GGA-PBEsol gives the (110) surface of B2 CoFe in Pm3̄m, #221 (8.0 Å film) a net spin moment of 2.26 Bohr magnetons per atom.